We ran HSE06 on a (100) film of AuGeTe4 (about 10 Å thick (on the ordered crystal's own axes)) and found that its average DOS within approximately ±0.2 eV of the Fermi level is 0.542 states/eV per atom.
We ran optPBE-vdW on the (11-20) Sn2Pd3Mg2 surface in R3m, no. 160 (9.0 Å thick film) and found that its average DOS within approximately ±0.2 eV of the Fermi level is 0.432 states/eV per atom.
We ran r²SCAN+D3(BJ) on the (001) surface of WPt12 in Im-3 (11.1 Å film) and found that its average DOS within approximately ±0.2 eV of the Fermi level is 1.137 states/eV per atom.
We ran r2SCAN on the (110) Au3TiMg2 surface in P4/mmm, no. 123 (8.9 Å thick film) and found that its average DOS within approximately ±0.2 eV of the Fermi level is 0.554 states/eV per atom and its largest on-site spin moment is 1.221 Bohr magnetons.
When an atomically thin sheet of Ta2BSe2 in R-3m, no. 166 (1 ML) is calculated with LDA (VWN), the average DOS within approximately ±0.2 eV of the Fermi level is 0.366 states/eV per atom.
We ran SOGGA on the (001) SnNiLaSi surface in Cmcm, no. 63 (8.6 Å thick film) and found that its average DOS within approximately ±0.2 eV of the Fermi level is 0.637 states/eV per atom.
When RhNb in P21/m, no. 11 is calculated with HSE03, the average DOS within approximately ±0.2 eV of the Fermi level is 0.592 states/eV per atom and the average v_F is 5.580 10⁵ m/s.
We ran r2SCAN on Ag5Se in P-62m, no. 189 and found that its average DOS within approximately ±0.2 eV of the Fermi level is 0.186 states/eV per atom.